Simulation summary

Compound	Theory	Relative energy vs. the sphalerite-type polymorph [meV per atom]
wurtzite AlAs	GFN1-xTB (tight binding)	0.26